Computed values

We ran r²SCAN on ScMn2Al4 in I4/mmm, tetragonal (keeping the ScMn2Ga4 lattice) and found that its computed bandgap energy is 0.00 eV.
We ran HSE on As3Al5N7P in P3m1, trigonal and found that its computed bandgap energy is 0.00 eV.